First-principles data

[PBEsol] calcium scandium silver germanide CaScAg2Ge2 (space group P-3m1, No. 164): ΔHf = -0.52 eV/atom
[PET-MAD-S 1.6+D3(BJ) (machine-learned potential)] Cl1 H1 Na2 (space group P4/mmm, No. 123): ΔHf = -1.17 eV/atom
[HSE06] rubidium copper silver phosphide Rb4CuAgP2 (space group Cm, No. 8): ΔHf = -0.33 eV/atom
[SevenNet-l3i5 (machine-learned potential)] Cu1 H4 I2 O4 Pb2 (space group P4mm, No. 99): ΔHf = -0.92 eV/atom
[LDA] rubidium thallium phosphide RbTlP (space group C2/m, No. 12): ΔHf = -0.28 eV/atom
[PBEsol] gallium tantalate (GaTaO4) (space group C2/m, No. 12): ΔHf = -2.52 eV/atom
[rev-vdW-DF2] bismuth tin oxide Bi4Sn3O12 (space group I4/mmm, No. 139): ΔHf = -1.47 eV/atom
[mBEEF] germanium monoxide (GeO) (space group Pmma, No. 51) (remark: doubtful: it includes the strain energy of another functional's geometry): ΔHf = -1.15 eV/atom; vs experiment: GeO (phase not stated): formation enthalpy = -261.9 kJ/mol (298.15 K, brown form)